Calculated properties

We ran r2SCAN on a (10-14) slab of CoPt<sub>2</sub>Cu (space group No. 166) and found that its WF is 5.24 eV.
We ran r2SCAN on the (111) surface of TaNi5Be2 (space group P4/mmm) (no spin) and found that its WF is 4.62 eV.
When the (001) surface of In5Te6 (space group C2/m) is calculated with r2SCAN+rVV10, the WF is 4.28 eV.
We ran PBEsol on a (11-21) slab of LaPd<sub>2</sub>Ga<sub>3</sub> (space group No. 191) and found that its WF is 3.91 eV.
When the (101) surface of LaPtGa6 (space group P4/mmm) is calculated with r2SCAN, the WF is 3.65 eV.
When a (0001) slab of Hf<sub>20</sub>C<sub>16</sub>Sb<sub>8</sub>I (space group No. 164) is calculated with r2SCAN+rVV10, the WF is 5.96 eV.
We ran r2SCAN on a (001) slab of Ti<sub>2</sub>CuO (space group No. 129) and found that its WF is 2.05 eV.
We ran r2SCAN on a (310) slab of Na<sub>14</sub>Li (space group No. 136) and found that its WF is 2.79 eV.
When a (101) slab of W<sub>2</sub>Al<sub>3</sub>Si (space group No. 20) is calculated with r2SCAN, the WF is 4.59 eV.
We ran r2SCAN on the (10-11) surface of Co2NbAl (space group P63/mmc) and found that its WF is 4.28 eV.
When a (0001) slab of KBaGaC<sub>6</sub> (space group No. 164) is calculated with r2SCAN+rVV10, the WF is 2.94 eV.
We ran r2SCAN+rVV10 on a (010) slab of Ta<sub>5</sub>MoTe<sub>4</sub> (space group No. 65) and found that its WF is 3.81 eV.
We ran r2SCAN on a (211) slab of B2 TiFe (nonmagnetic calculation) and found that its WF is 3.53 eV.
We ran r2SCAN on a (031) slab of Zr<sub>4</sub>NbSi<sub>4</sub> (space group No. 62) and found that its WF is 3.96 eV.
We ran r2SCAN on a (0001) slab of ThGa<sub>4</sub> (space group No. 191) and found that its WF is 4.61 eV.
We ran r2SCAN on a (100) slab of Mg<sub>17</sub>Cd<sub>12</sub> (space group No. 217) and found that its WF is 3.78 eV.
We ran r2SCAN on a (101) slab of CaRhAl (space group No. 62) and found that its WF is 2.84 eV.
We ran r2SCAN+rVV10 on the (110) surface of Nb3W2Si3C (space group C2/m) and found that its WF is 4.80 eV.
When a (111) slab of ordered TiOs<sub>2</sub>Sn<sub>0.5</sub>Si<sub>0.5</sub> (space group No. 123) is calculated with r2SCAN, the WF is 4.09 eV.
When a (11-22) slab of Ni<sub>5</sub>ZnGe<sub>3</sub> (space group No. 193) (nonmagnetic calculation) is calculated with r2SCAN, the WF is 4.65 eV.
We ran r2SCAN on the (011) surface of W2C (space group Pnnm) and found that its WF is 4.41 eV. Measurements on W2C (phase not stated) find a work function of 4.58 eV (Richardson constant 190 A/cm2K2).
When a (151) slab of Nd<sub>3</sub>Ni<sub>2</sub>In<sub>2</sub>Sn<sub>5</sub> (space group No. 65) (nonmagnetic calculation) is calculated with r2SCAN, the WF is 3.89 eV.
We ran PBEsol on a (110) slab of CoNb<sub>2</sub>O<sub>3</sub> (space group No. 123) and found that its WF is 3.01 eV.
When a (011) slab of MnP-type RhAs is calculated with r2SCAN, the WF is 4.88 eV.